Simulation summary

intermetallic Y2Pd2Pb (#127), Pd_Pb^{×} center, 30 atoms per supercell, pure elements as reference; MACE-MPA-0 (machine-learned potential); formation enthalpy: 0.12 eV